Crystal  System  Theory  Remark  Standard deviation of the (+2/+1) trap level above E_V among sites [eV]  Standard deviation of the (+1/0) trap level above E_V among sites [eV]  Standard deviation of the (0/-1) trap level above E_V among sites [eV]  Standard deviation of the (-1/-2) trap level above E_V among sites [eV]  Standard deviation of the (+2/0) trap level above E_V among sites [eV]  Standard deviation of the (0/-2) trap level above E_V among sites [eV]
melt-quenched amorphous Al₂₅O₆₂.₅Si₁₂.₅  oxygen vacancy (V(O))  hybrid DFT (HSE06)  this method failed its lab check; a learned potential made the glass; HSE06 spreads holes too much in silica  0.60  0.77  0.63  0.36  0.39  0.25